Simulation summary

Si(100)-(2×1), with one OH and one H on each dimer, and every OH on the same side of the row, reaction O-H* + O-SiH2Cl* → (O)2SiH2* + HCl (later ligand exchange; following O-H* + SiH2Cl2 → O-SiH2Cl* + HCl; the grafted Si is bonded to one O of the surface), 1.18 nm² cell by transition-state theory on r²SCAN+rVV10 (remark: this method missed its lab check on barriers) -> base-10 logarithm of the barrier-crossing rate constant in s⁻¹ at 100 °C -3.0, base-10 logarithm of the barrier-crossing rate constant in s⁻¹ at 200 °C 0.0, base-10 logarithm of the barrier-crossing rate constant in s⁻¹ at 300 °C 1.9, base-10 logarithm of the barrier-crossing rate constant in s⁻¹ at 400 °C 3.3
H-terminated Si(001)-(2×1) apart from the reaction site, with one Ge atom in the nearest equivalent top-layer site not bonded to the reaction site, reaction Cl* + H* → HCl(g) (recombinative desorption) at neighbouring atoms of two dimers in one row (Si-Cl and Si-H), 2.36 nm² slab cell by transition-state theory on r²SCAN+rVV10 (remark: this method missed its lab check on barriers; a lower path may exist; the saddle may be that of another motion) -> base-10 logarithm of the barrier-crossing rate constant in s⁻¹ at 400 °C -9.0, base-10 logarithm of the barrier-crossing rate constant in s⁻¹ at 600 °C -3.5, base-10 logarithm of the barrier-crossing rate constant in s⁻¹ at 800 °C -0.1, base-10 logarithm of the barrier-crossing rate constant in s⁻¹ at 1000 °C 2.3